Calculated properties

Q: What does rev-vdW-DF2 give for RuHCl(CO)3 adsorbed on Ru(0001) (remark: this method missed its lab check; a ligand is bound by another atom than usual; some starts fell apart, so it may be short-lived)?
A: The ΔE_form, energy zero set by solid Ru and CH4, H2O, HCl and H2 gases is 2.01 eV.

Q: What does RPBE//r2SCAN+rVV10 give for the etch step (*Si)2(*SiH)GeH + H2O2(g) → (*Si)2GeH(OH) + *SiH(OH) (H2O2 breaking the Ge-Si dimer bond; Ge in place of the reacting Si atom) on dimer-reconstructed Si(100)-(2×1) surface with each dimer atom capped by one H (periodic surface cell, 1.18 nm² in area) (remark: not checked against measurements)?
A: The initial-state adsorption energy E_ads (negative values indicate binding) is 0.10 eV and the reaction energy with the separated reactants as the zero of energy is -3.71 eV.

Task: estimate the harmonic transition-state theory on r2SCAN+rVV10//rev-vdW-DF2 result for the reaction Ir(C2H4)2(Cp)* → Ir(C2H4)(Cp)* + C2H4* on Ir(111) (remark: the same calculation in rev-vdW-DF2 missed its lab check on barriers; only an estimate, as no saddle converged).
Answer: log10(k1/s⁻¹), forward step, T = 200 °C 1.8, log10(k1/s⁻¹), forward step, T = 300 °C 4.2, log10(k1/s⁻¹), forward step, T = 400 °C 5.9, common logarithm of the rate constant of the back reaction in s⁻¹ per site, at 300 °C and unit coverages -20.7 and log10 of the probability of reaction per surface impingement from the gas at 300 °C -2.3

Task: estimate the optB88-vdW//rev-vdW-DF2 result for CN(ads) on Rh(211) (slab area 1.07 × 10⁻¹⁴ cm² per cell) (remark: the surface itself rearranges; may be far too high, as forms that rebuild the surface were set aside).
Answer: coverage-dependent average formation energy per adsorbate, θ = 12.2 nm⁻², relative to CH4, NH3 and H2 in the gas phase 2.62 eV

Task: estimate the r2SCAN meta-GGA result for a carbon atom occupying a gold lattice site in AuAl2 [Fm-3m, No. 225] (remark: another form has nearly the same energy).
Answer: defect relaxation volume (192-site supercell) -15.4 Å³, separation between the defect atom and its nearest Al neighbour 2.18 Å, off-center displacement of the C defect atom 0.43 Å and Bader net charge of the carbon atom forming the defect -2.86 e

Task: estimate the r2SCAN-D4 on a saddle from the learned potential OrbMol-v2 result for the oxidative addition reaction Pt(CH3)2 + CH4 → PtH(CH3)3 in the gas phase (remark: not checked against measurements; DFT didn't confirm this saddle).
Answer: singlet TS electronic energy with respect to the isolated reactants 55.1 kJ mol⁻¹

Q: What does r2SCAN-D4//ωB97X-D3(BJ) give for the gas-phase dissociative ionization e⁻ + TeH(OSiMe3) → TeH + OSiMe3⁺ (rearranged) + 2 e⁻ (remark: not checked against measurements)?
A: The 0 K thermochemical threshold energy is 8.59 eV.

Task: estimate the HSE06 on r2SCAN geometries result for an O atom (bonded to 2 In and 1 Ga at 1.81 to 2.37 Å) in low-density a-InGaZnO4 model with ρ = 4.75 g·cm⁻³ (quenched structure 2, no defects) (remark: such values missed their lab check; a learned potential made the glass).
Answer: oxygen-17 quadrupolar coupling C_Q -4.38 MHz

Task: estimate the B2GP-PLYP-D3(BJ)//ωB97X-D3(BJ) result for the gas-phase dissociative electron attachment e⁻ + MoOCl(OMe) → MoOCl + OCH3⁻ (remark: not checked against measurements).
Answer: 0 K thermochemical threshold energy 2.71 eV

Task: estimate the LC-ωPBE-D3(BJ)/SMD//B3LYP-D4 result for the reaction of HCl with GaCl2(H2O)–SbH2 (model compound for GaSb) that cleaves the Ga–Sb linkage in aqueous solution (microsolvated by 3 additional H2O, c(preassociated etchant) = 1 mol/L, entering ligand first adds to the metal center) (remark: this method missed its lab check; includes the metal's uptake of water; the metal may hold too few waters).
Answer: Gibbs free energy of the reactant complex relative to the separated reactants at 25 °C 5.9 kJ mol⁻¹, ΔG(TS1) vs. separated reactants (Ga-Cl forms, Ga-O breaks, 25 °C) 38.7 kJ mol⁻¹, G_rel of the 1st intermediate (intact bond, new metal-bound group other than H2O, T = 25 °C, referenced to separated reactants) -14.7 kJ mol⁻¹, G_rel of the 2nd TS (H transfer, 25 °C, reference: reactants at infinite separation) 40.1 kJ mol⁻¹, Gibbs free energy of the second intermediate (bond intact, new non-water ligand on the metal) relative to the separated reactants at 25 °C 7.3 kJ mol⁻¹ and G(TS3, Ga-Sb breaking) − ΣG(isolated reactants) at 25 °C 34.9 kJ mol⁻¹

Q: What does DD-RSH-CAM give for a molybdenum atom occupying a dysprosium lattice site in cubic Dy2O3 (site 8a, first coordination shell 6 × O, average site–O distance 2.28 Å)?
A: The emission FWHM at 300 K for electron capture in charge state +2 is 0.74 eV.

Q: What does LC-ωPBE-D3(BJ)/SMD//B3LYP-D4 give for Si(CH3)(OH)2–OSiH3 + H3PO4·H3O⁺ (aqueous Si–O cleavage, low-k OSG cluster model) (3 additional explicit water molecules, 1 M preassociated etchant, direct pathway without an adduct, not the lowest pathway found) (remark: this method missed its lab check)?
A: The ΔG‡(25 °C, largest rise from reactants or any earlier minimum) is 68.8 kJ mol⁻¹.

Task: estimate the r2SCAN + Boltzmann transport with a constant mean free path result for WAl12 [Im-3, No. 204] (structure optimized with r2SCAN) (remark: not checked against measurements).
Answer: orbital MR (B ⊥ I, Bλ = 100 T nm, three-axis average) 4.3 %, orbital MR (B ⊥ I, Bλ = 1000 T nm, three-axis average) 100 %, orbital magnetoresistance with field parallel to current (average of three axes, B times mean free path = 100 T nm) 2.5 % and orbital magnetoresistance with field parallel to current (average of three axes, B times mean free path = 1000 T nm) 42 %

Q: What does rev-vdW-DF2 give for the dissociation of adsorbed Cu(C2H5) into adsorbed Cu(C2H4) and H on Cu(111) (remark: the barrier may be too low, as DFT didn't follow the whole path)?
A: The dTS(C-H), breaking bond is 1.48 Å, the magnitude of the TS imaginary frequency with the slab atoms held fixed is 1023 cm^-1, the q_Bader(ads) at the TS is 0.08 e and the E_ZPE(TS) − E_ZPE(IS) is -0.15 eV.

Q: What does ωB97M-V//PBE0-D3(BJ) give for the gas-phase reaction ZnMe(CH2SiMe3) → ZnMe + CH2SiMe3 (remark: this method missed its lab check)?
A: The bond dissociation enthalpy at 298 K is 312.5 kJ mol⁻¹, the reaction Gibbs free energy at 298 K and 1 bar is 262 kJ mol⁻¹, the reaction Gibbs free energy at 500 K and 1 bar is 225 kJ mol⁻¹ and the reaction Gibbs free energy at 700 K and 1 bar is 188 kJ mol⁻¹.

Task: estimate the r2SCAN meta-GGA result for Cu substituting for Si at the (112)[1-10] symmetric tilt grain boundary in C11b MoSi2 (1.22 solute atoms per nm²).
Answer: minimum Cu–Si separation 2.17 Å, minimum Cu–Mo separation 2.54 Å, net atomic charge of the Cu solute from Bader analysis -0.43 e and grain boundary expansion relative to the clean boundary, measured along the boundary normal -0.02 Å

Q: What does rev-vdW-DF2 give for SiF3CH3 adsorbed on Si-terminated C49-TiSi2(021) (axes a < c < b) (remark: this method missed its lab check)?
A: The E_ads (negative if bound) is -0.28 eV and the ΔEf [CH4(g)/SiH4(g)/HF(g)/H2(g) reference] is -4.15 eV.

Q: What does r2SCAN on r2SCAN+rVV10 geometries give for a surface O atom (bonded to 2 Hf, and to Cl of the adsorbate; 0.1 Å above the adsorbate-free surface's top heavy atom) beside reacted Cl2 (split into Cl (on O) and Cl (on Hf)) on clean (-111)-oriented monoclinic HfO2 surface (at a coverage of 0.76/nm²) (remark: other products may be lower; less sure, as electrons probably drifted into a level that the hole pulls down)?
A: The q_Bader(O) with the core hole (hole charge included) is -0.57 e.

Task: estimate the r2SCAN meta-GGA result for L12 Pt3Ag [Pm-3m, No. 221] (remark: not checked against measurements).
Answer: Pt s-orbital share of the PDOS at EF 7 %, Pt p contribution to the projected density of states at the Fermi level 3 %, percentage Pt d character of the projected density of states at the Fermi level 84 %, Ag s-orbital share of the PDOS at EF 2 % and percentage Ag d character of the projected density of states at the Fermi level 4 %

Task: estimate the ωB97X-D3(BJ) result for gaseous Ta(allyl)Cl4⁻ (doublet, anion of: (allyl)tetrachlorotantalum).
Answer: min. Hirshfeld spin on one Cl atom 0.02 and highest Hirshfeld-partitioned spin population at a single Cl center 0.06

Task: estimate the LAK on r2SCAN geometries result for an In atom (bonded to 5 O; to 6 O without the defect; 2.36 Å from the defect) at an O vacancy (charge +2; the missing O was bonded to 3 In and 1 Zn; nearest metals In at 2.4 Å, Zn at 2.5 Å, In at 2.6 Å, In at 2.6 Å and In at 3.4 Å) in amorphous 2:1:1 indium-gallium-zinc oxide (remark: such values missed their lab check, which had only other elements; a learned potential made the glass; the sign means little, as η is near 1).
Answer: ¹¹⁵In C_Q -255 MHz

Task: estimate the GGA-PBEsol result for the Σ11 (110) twist grain boundary in bcc W (remark: not checked against measurements).
Answer: work of separation of the interface 5.77 J/m2

Q: What does harmonic transition-state theory on rev-vdW-DF2 give for the reaction Al(CH3CH(CH2)CH3)* + H* → Al* + CH3CH(CH3)CH3* on Al/Sc-terminated Al3Sc(111) (remark: this method missed its lab check on barriers)?
A: The log10 of the forward reaction rate per site in s⁻¹ at unit coverages and 200 °C is -7.8, the log10 of the forward reaction rate per site in s⁻¹ at unit coverages and 300 °C is -4.1, the log10 of the forward reaction rate per site in s⁻¹ at unit coverages and 400 °C is -1.6 and the common logarithm of the rate constant of the back reaction in s⁻¹ per site, at 300 °C and unit coverages is -3.0.

Task: estimate the r2SCAN meta-GGA result for a boron atom occupying a silicon lattice site in ZrSi2 [Cmcm, No. 63] (4c Si position, closest atom Si at 2.39 Å).
Answer: defect relaxation volume (216-site supercell) -8.5 Å³, separation between the defect atom and its nearest Si neighbour 2.09 Å, off-center displacement of the B defect atom 0.27 Å and Bader net charge of the boron atom forming the defect -1.60 e

Q: What does GGA-PBEsol give for polar orthorhombic (Pca21) Hf0.5Zr0.5O2 with Ca on 3.12% of the cation sites and compensating vacancies on 1.56% of the O sites ((001) film, -1% biaxial strain, Zr16Hf15CaO63 SQS cell, single domain, axis 1 = long axis, axis 3 ∥ P (fluorite reference)) (remark: not checked against measurements)?
A: The out-of-plane d33,f of a substrate-clamped film is -2.60 pm/V.

Q: What does r2SCAN meta-GGA give for O (interstitial) at the CSL interface between MoSi2(110) (tetragonal) and TaN(0001) (WC prototype, N-terminated) (solute coverage 1 atom per 0.71 nm², 4:9 coincidence cell, 0.1° rotation, TaN strained 2.8% and 2.5%) (remark: not checked against measurements; an idealized interface, with no sites tried inside the TaN; the fracture surfaces are metastable; the host has moments that may be an artifact)?
A: The surface segregation energy of an interstitial solute from bulk MoSi2 onto the TaN fracture surface (< 0 when bound) is -5.21 eV.

Task: estimate the ωB97M-V//ωB97X-D3(BJ) result for the gas-phase dissociation NiCp2⁺ → NiCp⁺ + Cp (remark: not checked against measurements; may be wrong, to judge by measurements; a structure keeps a stray imaginary mode).
Answer: energy of dissociation at 0 K 3.71 eV

Task: estimate the DFT-LDA result for wurtzite-type AlN substituted with zinc on 12.5% of the cation sites and compensating nitrogen vacancies on 4.17% of the nitrogen sites (0 GPa, Al42Zn6N46 quasirandom supercell, single configuration, one polar domain) (remark: the same calculation in r2SCAN+rVV10 missed its lab check).
Answer: 33 component of the piezoelectric strain tensor d 6.7 pm/V, 31 component of the piezoelectric strain tensor d -2.8 pm/V, 15 component of the piezoelectric strain tensor d -3.8 pm/V and substrate-clamped piezoelectric response d33,f along c 4.85 pm/V

Q: What does r2SCAN meta-GGA give for V_O with added N near the a-SiO2/a-InGaZnO4 interface (d_int = 6.4 Å (in a-InGaZnO4, from interface #1)) (remark: one site in one model; one charge is only metastable; the glass itself may hold the carrier; includes a wider rearrangement of the stack; an unsure charge correction; the same calculation in HSE06 missed its lab check)?
A: The (+4/+3) charge transition level above the VBM of amorphous InGaZnO4 is 1.56 eV.

Task: estimate the PBEsol ΔSCF on HSE06 geometries result for a Zr atom (bonded to 6 O at 2.03 to 2.23 Å; 2.5 Å from the defect's centre; 1.0 Å into the orthorhombic Hf0.5Zr0.5O2 from the interface) at an O vacancy (charge 0; 0.3 Å into the orthorhombic Hf0.5Zr0.5O2 from the interface) in a stack of layer of (100)-oriented o-Hf0.5Zr0.5O2 with an amorphous SiO2 underlayer (remark: atoms' shifts narrowly missed their lab check; one small model of the interface; the alloy is an ordered stand-in).
Answer: core-level Zr 3d binding-energy shift (relative to the mean line inside the orthorhombic Hf0.5Zr0.5O2 without the defect) -0.12 eV, initial-state part of the Zr 3d shift (relative to the mean line inside the orthorhombic Hf0.5Zr0.5O2 without the defect) -0.22 eV and core-hole screening contribution to the Zr 3d BE shift, referenced to the average over interior sites of defect-free o-Hf0.5Zr0.5O2 0.10 eV

Task: estimate the r2SCAN meta-GGA result for As on Ga's site in zinc-blende GaP [F-43m] (charge +2).
Answer: off-centre shift of arsenic relative to the lattice site 0.00 Å

Task: estimate the one-shot HSE06 on r2SCAN+rVV10 orbitals and geometries result for a freestanding (011)-oriented monoclinic ZrO2 (P21/c) thin film with a thickness of 8 cation layers (H2O uptake: 1 per 38 Å² per face) (remark: not checked against measurements; sensitive to the arrangement of H).
Answer: ΔIP vs. bare film (bulk VBM reference, mean of both surfaces) -0.13 eV